Task: estimate the r2SCAN+rVV10 result for gallium-doped tetragonal Hf0.5Zr0.5O2 (space group P42/nmc) with Ga on 12.5% of its cation sites and compensating vacancies on 3.12% of its O sites (polar-phase (111) in-plane lattice, ε∥ = -2%, this phase in its lowest-energy epitaxial orientation, single quasirandom Hf14Zr14Ga4O62 supercell) (remark: the tetragonal cell is distorted, and is tetragonal only on average).
Answer: ECN of Ga 4.1, average length of bonds to Ga 1.889 angstrom, ECN of Hf 6.6, average length of bonds to Hf 2.123 angstrom, ECN of Zr 6.8 and average length of bonds to Zr 2.145 angstrom